Computed values

* bare platinum(111), reaction Si(nPr)(OMe)3 → C6H15O3Si* + H* (by C-H scission; Si(nPr)(OMe)3 = trimethoxy(propyl)silane), cell footprint 1.07 nm²: optB88-vdW//r2SCAN+rVV10 (remark: r2SCAN+rVV10 missed its lab check on barriers; its electronic state is in doubt) energy barrier with respect to the adsorbed state 0.94 eV, transition-state energy relative to the separated reactants -0.33 eV
* otherwise hydrogen-covered silicon (001)-(2×1) surface, reaction SiH4(g) → SiH3* + H* (dissociative adsorption) at the two atoms of one dimer (bare Ge and bare Ge), cell cross-section 2.36 nm² parallel to the surface: ωB97M-V//r2SCAN+rVV10 (remark: r2SCAN+rVV10 missed its lab check on barriers) activation energy with respect to the adsorbed reactant 0.69 eV, transition-state energy relative to the separated reactants 0.31 eV, energy barrier of the reverse step 2.24 eV, effective energy barrier (largest climb from any state to any later state on the path) 0.69 eV
* otherwise clean Si(001)-2×1, strained by +3.0% in its plane, reaction SiH2* → SiH* + H* (decomposition of an adsorbed fragment; the group's H moves to a surface Si atom that is bonded to its site) bridging neighbouring atoms of two dimers in one row (Si and Si), 2.51 nm² cell: rev-vdW-DF2//r2SCAN+rVV10 (remark: r2SCAN+rVV10 missed its lab check on barriers; a bare dimer is flat rather than buckled in some state; a state with two lone dangling bonds may have a lower, spin-polarized form; its electronic state is in doubt; on this stretched face a flat dimer may be lower; the reference surface isn't in its lowest form) E$_{a}$ from the start of the path 0.62 eV, energy barrier of the reverse step 0.60 eV, effective energy barrier (largest climb from any state to any later state on the path) 0.74 eV
* bare rutile TiO2(110), etch step F2(g) → F (on 1 O) + F (on 1 Ti) (F2 breaking its F-F bond), 1.15 nm² cell: RPBE//r2SCAN+rVV10 (remark: not checked against measurements; a barrierless path may exist; sensitive to the slab's thickness) reaction barrier with respect to the adsorbed reactant 0.10 eV, transition-state energy relative to the separated reactants 0.24 eV, E$_{b}$,rev 2.19 eV, overall activation barrier (maximum energy increase from any state to a subsequent one) 0.24 eV
* fluorinated α-Al2O3(1-102), with 8.2 terminal F and 8.2 bridging F per nm², etch step *AlF3 + HCl(g) → *AlF3-Cl + H (on 1 O) (HCl splitting its H-Cl bond), computational cell spanning 1.22 nm² in the surface plane: RPBE//r2SCAN+rVV10 (remark: not checked against measurements; a higher saddle may lie on the way; a lower path may exist; a surface atom is also pulled from its site; the saddle covers only a later part of the step; the surface is metastable, as it has a lower form) reaction barrier measured from the adsorbed initial state 2.29 eV, transition-state energy relative to the separated reactants 2.48 eV, overall reaction barrier, taken as the greatest climb from any state to one after it 2.48 eV
* α-cristobalite SiO2(101) with 4.9 single silanols per nm², reaction O-AlBr2* + H → O-AlBr* + HBr (ligand's removal by a hydrogen atom; following O-H* + AlBr3 → O-AlBr2* + HBr; the grafted Al is bonded to one O and one OH of the surface), 1.63 nm² cell: RPBE//r2SCAN+rVV10 (remark: not checked against measurements) ΔE‡ relative to the adsorbed reactants 0.38 eV, transition-state energy relative to the separated reactants 0.47 eV, reverse energy barrier from the product state before desorption 0.03 eV, overall ΔE‡ including the desorption step (greatest rise from any state to any that follows it) 0.47 eV
* Ag(111) with 0.9 Cl per nm² on its terrace, etch step *Ag + *Cl → AgCl(g) (the Ag is an adatom, and takes Cl from the terrace), 1.15 nm² cell: rev-vdW-DF2//r2SCAN+rVV10 (remark: not checked against measurements; the saddle may be that of another motion) activation energy 0.08 eV, transition-state energy relative to the adsorbed products 0.04 eV, E$_{a}$,overall (largest rise from any state to a later one, incl. desorption) 2.03 eV
* fluorinated monoclinic HfO2(-111), with 18.3 F per nm², ligand transfer F* + HI → I* + HF, which hands I to a top Hf atom (originally bonded to 5 F and 3 O), 1.31 nm² cell: RPBE//r2SCAN+rVV10 (remark: r2SCAN+rVV10 missed its lab check on barriers; a lower path may exist; the starting site has a lower form; the surface is metastable, as it has a lower form) reaction barrier with respect to the adsorbed reactant 1.35 eV, transition-state energy relative to the separated reactants 1.63 eV, transition-state energy relative to the adsorbed products 0.24 eV, E$_{a}$,overall (largest rise from any state to a later one, incl. desorption) 1.63 eV
* β-Si3N4(0001) with 6.0 OH and 6.0 NH per nm², reaction O-H* + Hf(MeCp)2Me(OMe) → O-Hf(MeCp)2Me* + MeOH (Hf(MeCp)2Me(OMe) = methoxo(methyl)bis(methylcyclopentadienyl)hafnium), 1.50 nm² cell: optB88-vdW//r2SCAN+rVV10 (remark: r2SCAN+rVV10 missed its lab check on barriers; the slab has a lower form) energy barrier with respect to the adsorbed state 0.78 eV, transition-state energy relative to the separated reactants -0.49 eV
* bare copper(111), reaction pyrrole → NC4H4* + H* (by N-H scission), cell footprint 0.88 nm²: optB88-vdW//r2SCAN+rVV10 (remark: r2SCAN+rVV10 missed its lab check on barriers) energy barrier with respect to the adsorbed state 1.34 eV, transition-state energy relative to the separated reactants 0.64 eV
* amorphous Ta$_{2}$O$_{5}$ with 4.7×10¹⁴ OH/cm², reaction O-H* + MoO2(acac)2 → O-MoO(OH)(acac)2* (MoO2(acac)2 = bis(acetylacetonato)dioxomolybdenum), cell footprint 1.27 nm²: HSE06-D3(BJ)//r2SCAN+rVV10 (remark: r2SCAN+rVV10 missed its lab check on barriers; one patch of a glass that a learned potential made; the slab has a lower form) energy barrier with respect to the adsorbed state 1.27 eV, transition-state energy relative to the separated reactants -0.83 eV
* Ge(001)-(2×1)-H surface, reaction H* + H* → H2(g) (recombinative desorption) at the two atoms of one dimer (Ge-H and Ge-H), cell cross-section 2.56 nm² parallel to the surface: RPBE//r2SCAN+rVV10 (remark: r2SCAN+rVV10 missed its lab check on barriers) activation energy 1.91 eV, energy barrier of the reverse surface reaction, from adsorbed products 1.03 eV